HSE06 on r2SCAN+rVV10 geometries gives the 180° domain wall on (11-20) in wurtzite Al0.833Lu0.167N (the armchair inversion boundary, one random arrangement of 240 sites) (remark: not checked against measurements; the path didn't fully converge) a mean barrier for the wall to move one step, held flat of 252 mJ/m².

r2SCAN on r2SCAN+rVV10 geometries gives the 180° domain wall on the (10-10) plane in wurtzite Al0.574Zn0.213Ti0.213N (inversion domain boundary of zigzag IDB* type, one randomly generated alloy arrangement with 216 sites) (remark: not checked against measurements; the path didn't fully converge) a mean barrier for the wall to move one step, held flat of 327 mJ/m².